## α-cristobalite SiO2(101) with 4.9 single silanols per nm², reaction O-MoCl4* + HCOOH → O-MoCl3(O2CH)* + HCl (co-reactant's ligand exchange; following O-H* + MoCl5 → O-MoCl4* + HCl; the grafted Mo is bonded to one O of the surface), 1.63 nm² cell
rev-vdW-DF2//r2SCAN+rVV10 results
remark: r2SCAN+rVV10 missed its lab check on barriers; a lower path may exist
ΔE‡ (from the adsorbed state): 0.82 eV
ETS relative to separated reactants: 0.05 eV
Ea,rev (from adsorbed products): 0.19 eV

## slab of Si(110) whose top-layer atoms are each capped with one H, etch step (*Si)(*SiH)2SiF + HCl(g) → (*Si)(*SiH)SiClF + *SiH2 (HCl breaking the Si-Si chain bond), 1.25 nm² slab model
r2SCAN+rVV10 results
remark: this method missed its lab check on barriers
barrier height ΔE‡ above the adsorbed pre-reaction complex: 1.68 eV
TS energy relative to isolated reactants: 1.46 eV
backward barrier: 1.39 eV